First-principles data

YHf<sub>2</sub>N<sub>3</sub>(11-20) surface (space group P-3m1), 9.7 Å film
functional: PBEsol
work function Φ: 2.99 eV